## gallium(III) antimonide, Br at the Sb position
DD-RSH-CAM results
remark: an unsure finite-size correction
emission linewidth at room temperature for hole capture by the +1 charge state: 0.20 eV

## interstitial H near the Ge(001)/Al₂O₃ interface, 0.3 Å into the Ge from interface 2, the lower (001) face of Ge against Al2O3, bonded to 1 O at charge +1, bonded to 1 O at charge -1
HSE results
remark: one site in one model; one charge is only metastable; its rebonding leaves an atom further out short of a bond; the H stays a proton, with its electrons on the stack's own atoms; its depth differs with its charge; this method missed its lab check
thermodynamic charge-state transition energy (0/-1) from the top of the germanium valence band: -1.46 eV
distance of the (0/-1) trap level below EC of Ge: 2.12 eV
(0/-1) charge transition level above the VBM of amorphous Al₂O₃: 0.80 eV
separation between the amorphous Al₂O₃ conduction-band edge and the 0/-1 trap level, EC − Et: 4.64 eV

## Ta(CH₃)* → Ta(CH₂)* + H* on the N-terminated ε-TaN(101̄1) surface
rev-vdW-DF2 results
C-H bond length in the transition state (breaking bond): 1.52 Å
modulus of the imaginary harmonic frequency of the transition structure on a rigid slab: 1018 cm⁻¹
Bader charge on the adsorbate in the transition state (net): 0.48 e
ZPE correction to the forward barrier: -0.08 eV

## amorphous phase of In-Ga-Zn-O with 2:1:2 cation stoichiometry, O atom (bonded to 1 In and 3 Zn; 3.81 Å from the defect) at interstitial H (charge +1; as a hydroxyl; nearest metals In at 2.6 Å, Zn at 2.7 Å, In at 2.7 Å, Ga at 2.7 Å and In at 3.0 Å)
r²SCAN results
remark: not checked against measurements; a learned potential made the glass; without the cell's charged background, about 0.2 eV higher per unit of positive charge; with the core hole its sign may differ
initial-state chemical shift of the O 1s binding energy from its mean in the defect-free film: -0.22 eV
initial-state oxygen 1s core-electron binding energy minus that of the same atom without the defect: 0.21 eV